Simulation summary

With HSE06, we obtain for the (100) surface plane of orthorhombic SrSbO2Cl [Cmcm, #63] (5.6-Å-thick slab) a calculated band gap Eg of 3.19 eV.
With HSE12s, we obtain for neutral Se on the Te site (Se(Te)) in a sheet of Mo2Se3Te (supercell size: 36 atoms) a calculated widest band gap in the vicinity of the Fermi level of 1.752 eV and a calculated HOMO-LUMO energy gap ΔEHL of 1.752 eV.
Calculations on the (110) surface of Sr5CaZn4 [P4/mmm] (8.2 Å film) with r²SCAN+D3(BJ)-ATM yield a surface energy of 0.64 J m-2.
With LDA, we obtain for monoclinic BiSb11Te12 [Pm, #6] (near configuration) (remark: doubtful: it includes the strain energy of another functional's geometry) a binding energy Eb of the defect pair (negative for attraction) of -0.005 eV.